Calculated properties

SiH₃Cl* dissociation to SiH₃* + Cl* on the (112) face of Si-terminated tetragonal WSi₂ carrying 9.6 CO per nm², periodic surface cell of 1.24 square nanometres
functional: harmonic transition-state theory on RPBE//rev-vdW-DF2
remark: the surface itself rearranges; the layer rearranges into a lower form than its reference; an adsorbed state may be short-lived; the layer has a lower arrangement that the search missed; counts from the reactant's rearranged layer; the top may be too high, as its layer is in a higher form than the reactant's; the search may have missed a lower arrangement of the layer; may include a further rebuilding of the surface; the layer is metastable; the reactant is unbound in this method, so this means little
log10 of the forward rate constant in s⁻¹ (200 °C): -10.0
log10 of the forward rate constant in s⁻¹ (300 °C): -6.2
log10 of the forward rate constant in s⁻¹ (400 °C): -3.6

a 4-atom Bi cluster on Al(111), unreacted with the surface
functional: r²SCAN+rVV10 in VASP
remark: this method missed its lab check
energy of the heaped or upright form less the flat-lying form: 0.68 eV

OH-covered monoclinic HfO₂(1̄11) (2.3 terminal OH nm⁻², 2.3 bridging OH nm⁻²), band of the bend of OH bonded to two Hf (the 3rd highest in wavenumber of 4 such; one mode per cell) at the reacting site after the step O-H* + SiH3(NSi2H6) → O-SiH3* + disilazane, slab model with a cell area of 1.3 nm²
functional: r²SCAN+rVV10
remark: the product may have lower forms
share of the named motion in the band: 77 %

the aqueous cleavage of the Ge-Ge bond of Ge(OGeH3)2(GeH3)-GeH3 (a cluster model of germanium under its native oxide) by OH⁻, 3 further explicit waters, etchant at 1 mol/L, associative path
functional: PBE0-D3(BJ)/SMD//B3LYP-D4
remark: this method missed its lab check
Gibbs energy of the reactant complex relative to the separated reactants (25 °C): 34.1 kJ/mol
Gibbs energy of the first transition state relative to the separated reactants (Ge-O forms, 25 °C): 41.9 kJ/mol
Gibbs energy of the first intermediate relative to the separated reactants (adduct, 25 °C): 34.6 kJ/mol
Gibbs energy of the second transition state relative to the separated reactants (Ge-Ge breaks, 25 °C): 63.0 kJ/mol
Gibbs energy of the second intermediate relative to the separated reactants (with the bond broken and a new group on the center, 25 °C): 51.6 kJ/mol
Gibbs energy of the third transition state relative to the separated reactants (H transfer, 25 °C): 71.8 kJ/mol

Al_6 cluster on the clean GaN(101̄0) surface, lowest-energy geometry found, no chemical reaction with the support
functional: r²SCAN+rVV10
remark: this method missed its lab check; the intact adatom is only metastable; a larger cell may hold a lower, longer shape; the flat form isn't level
binding energy per atom against isolated adatoms (positive if bound): 0.66 eV
energy to detach one atom as an isolated adatom: 0.73 eV

otherwise hydrogen-covered germanium (110) surface, reaction F* + H* → HF(g) (recombinative desorption) at two top atoms that face each other across a trough (Ge-F and Sn-H), 1.36 nm² simulation cell
functional: RPBE//r²SCAN+rVV10
remark: not checked against measurements
reaction energy (to the separated products): 1.10 eV
reaction energy (to the adsorbed products, before desorption): 0.94 eV
desorption energy of the gaseous product: 0.16 eV

amorphous phase of In-Ga-Zn-O with 2:3:1 cation stoichiometry, Ga atom (bonded to 4 O at 1.84 to 1.91 Å), pristine structure from quench run 4
functional: LAK on r²SCAN geometries
remark: such values missed their lab check; a learned potential made the glass
quadrupole coupling C_Q of ⁷¹Ga: 12.3 MHz

bare TiN(100), C atom (bonded to H and 2 C; one of 3 alike) of intact adsorbed MgCp2, coverage 0.86 per nm²
functional: RPBE ΔSCF on r²SCAN+rVV10 geometries
remark: not checked against measurements; partly dissociated, with a bond stretched by over 18%
core-level C 1s binding-energy shift (relative to C bonded to H, 2 C and Mg in gaseous MgCp2, after adding the adsorbate-free surface's work function): -2.56 eV

CH₃NH* → CH₃N* + H* step on Al-terminated D0₂₃-ZrAl₃(110)
functional: harmonic transition-state theory on r²SCAN+rVV10//rev-vdW-DF2
remark: the same calculation in rev-vdW-DF2 missed its lab check on barriers
log10 of the forward rate constant in s⁻¹ (200 °C): -1.0
log10 of the forward rate constant in s⁻¹ (300 °C): 1.5
log10 of the forward rate constant in s⁻¹ (400 °C): 3.2
log10 of the backward rate constant in s⁻¹ (300 °C, per site at unit coverages): 2.9

gas-phase ligand exchange MoOF4 + Al(N(CH3)2)3 → MoO(N(CH3)2)F3 + Al(N(CH3)2)2F
functional: ωB97M-V//ωB97X-D3(BJ)
remark: not checked against measurements
reaction enthalpy at 298 K: -94.2 kJ/mol
Gibbs energy of reaction at 100 °C and 1 bar: -106.5 kJ/mol
Gibbs energy of reaction at 200 °C and 1 bar: -109.3 kJ/mol
Gibbs energy of reaction at 300 °C and 1 bar: -112.0 kJ/mol
Gibbs energy of reaction at 400 °C and 1 bar: -114.7 kJ/mol

aqueous HF₂⁻ attack on the Si-H bond of Si(SiH₃)F₂-H, a cluster model of silicon, in the presence of NH₄⁺, microsolvated by 3 additional H2O, c(preassociated etchant) = 1 mol/L, associative path
functional: ωB97M-V/C-PCM//B3LYP-D4
remark: this method missed its lab check
Gibbs energy barrier at 25 °C (largest rise from the reactants or any minimum reached first): 43.3 kJ/mol
log10 of the Eyring rate per bond in s⁻¹ (25 °C, 1 mol/L of preassociated etchant): 5.2

isolated Ru atom on Cu(111) precovered with 1/4 monolayer of Cl
functional: transition-state theory on RPBE
remark: not checked against measurements; the search for paths was incomplete; the adatom is metastable, as it's lower once it enters or rearranges the surface; the added element's arrangement is assumed; the prefactor is assumed, and may be tenfold off
rate per path of hopping in the easiest direction (25 °C): 820000 s⁻¹
rate per path of hopping in the easiest direction (100 °C): 2.5e+07 s⁻¹
rate per path of hopping in the easiest direction (250 °C): 1.3e+09 s⁻¹
rate per path of hopping in the easiest direction (400 °C): 1.3e+10 s⁻¹

the reaction SiCl4* → SiCl3* + Cl* on Co/Si-terminated CoSi(100) precovered with 20.5 Co per nm², 1.17 nm² cell
functional: harmonic transition-state theory on RPBE//rev-vdW-DF2
remark: may be too fast, as any rise to the separated fragments isn't counted; further bonds break past the saddle; the reactant is unbound in this method, so this means little
log10 of the forward rate constant in s⁻¹ (200 °C): 6.5
log10 of the forward rate constant in s⁻¹ (300 °C): 7.5
log10 of the forward rate constant in s⁻¹ (400 °C): 8.3

gaseous InMe2(GeH3), name: (germyl)dimethylindium
functional: binary-encounter-Bethe (BEB) theory on G0W0 levels//ωB97X-D3(BJ)
remark: not checked against measurements
electron energy at the peak of the ionization cross section: 66 eV

Si(100)-(2×1), with one OH and one H on each dimer, and every OH on the same side of the row, Ti atom (in C4H12O4Ti; bonded to 4 O, and to O of the surface) of reacted Ti(OMe)4 (turned into C4H13O5Ti (with OH from the slab, on Si)), coverage 0.85 per nm²
functional: PBEsol ΔSCF on r²SCAN+rVV10 geometries
remark: its lab check passed, but had no case like this; the surface is metastable, as it has a lower form; its calibration, in a metal, may not carry over; other products may be lower; less sure, as electrons probably drifted into a level that the hole pulls down; less sure for a transition metal in a compound
core-level Ti 2p3/2 binding energy (from the vacuum level of the adsorbate-free surface, calibrated to one measured line): 461.17 eV

reaction Al(N(CH3)2)* + H* → Al* + HN(CH3)2* on Al/Cu-terminated θ-CuAl2(101)
functional: rev-vdW-DF2
remark: this method missed its lab check; the saddle is only one stage's, and another may be higher; DFT didn't follow the whole path
activation barrier from the separately adsorbed reactants: 1.37 eV

NbN in Fm3̄m, uniaxial tension along [100] superimposed on a constant hydrostatic tensile stress of 2 GPa, other stress components relaxed, stress and strain relative to the hydrostatic state
functional: r2SCAN
remark: in r2SCAN the structure is unstable, or nearly so, even before it's strained
volume change (at 1% tensile strain): 0.7 %
volume change (at 2.5% tensile strain): 1.6 %
volume change (at 5% tensile strain): 3.2 %
volume change (at 7.5% tensile strain): 4.7 %
volume change (at 10% tensile strain): 6.3 %
volume change (at 12.5% tensile strain): 7.8 %

a-In-Zn-O (cation ratio In:Zn = 1:5), Zn atom (neighbours O at 1.94, 1.96 and 2.03 Å; H at 1.70 Å; nearest metal Zn at 3.00 Å; 1.7 Å from the defect) at an O vacancy holding one H (charge -1; as H on metal; the missing O was bonded to 2 In and 2 Zn; nearest metals Zn at 1.8 Å, In at 2.3 Å, In at 2.4 Å, Zn at 2.7 Å and Zn at 3.6 Å)
functional: LAK ΔSCF on r²SCAN geometries
remark: not checked against measurements; a learned potential made the glass; it may ionize in a larger cell; metals trap two of the electrons, and in HSE06 such forms are almost never as stable as charge +1; without the cell's charged background, about 0.2 eV higher per unit of positive charge
core-level Zn 2p binding-energy shift (relative to its element's mean in the defect-free film): 0.17 eV

O vacancy with added 2 Cl near the interface of SiO2 on Si(001) (model 2), Si side of interface 1, d = 0.8 Å
functional: r2SCAN
remark: one site in one model; shallow levels aren't counted; includes a wider rearrangement of the stack
stable charge across the gap of Si: 0.00 e

α-cristobalite SiO2(101) with 4.9 single silanols per nm², F atom (in a molecule with no bond to the surface; bonded to I; F-I 1.89 Å; one of 4 alike) of intact adsorbed IF5, coverage 0.61 per nm²
functional: r²SCAN+rVV10
height above the adsorbate-free surface's top heavy atom: 1.5 Å

β-Ga₂O₃ in C2/m, Li_Ga, charge 0, spin 1, on the Ga site with 4 O at a mean 1.84 Å, about C1 symmetry, nucleus: O with 3 Ga at 1.85 to 1.93 Å, 2.72 Å from the atom with the most spin
functional: DD-PBE0 on HSE06 geometries
isotropic ¹⁷O hyperfine coupling a: -3.99 MHz
axial ¹⁷O hyperfine coupling b (A∥ = a + 2b): -3.04 MHz
quadrupole coupling eQVzz/h of ¹⁷O: 6.07 MHz
net spin on the atom (in its Voronoi cell): 0.039 electrons

amorphous In-Ga-Zn oxide (In:Ga:Zn = 3:2:1), Ga atom (bonded to 5 O; 4.00 Å from the defect) at an O vacancy (charge 0; the missing O was bonded to 1 In, 1 Ga and 1 Zn; nearest metals Zn at 2.1 Å, In at 2.3 Å, Ga at 2.5 Å, Ga at 2.6 Å and Zn at 3.2 Å)
functional: r2SCAN
remark: not checked against measurements; a learned potential made the glass; with the core hole its sign may differ
initial-state Ga 1s binding-energy shift (relative to its element's mean in the defect-free film): -0.03 eV
initial-state Ga 1s binding-energy shift (relative to the same atom without the defect): -0.04 eV

polar orthorhombic (Pca21) ZrO2 with uncompensated vacancies on 1.56% of the O sites, (001) film at -2% biaxial strain, Zr32O63 cell, lowest unconstrained path found for polarization reversal in 32 formula units
functional: r2SCAN
remark: not checked against measurements; the path passes a structure below both polar states; a path that begins at a vacancy wasn't tried
switching barrier: 28.7 meV per formula unit

*AlClF₂ → *AlF₂ + *Cl on the Al/Ru-terminated RuAl(110) facet
functional: rev-vdW-DF2
remark: this method puts whole depositions too far uphill
reaction energy (each species adsorbed separately): -0.02 eV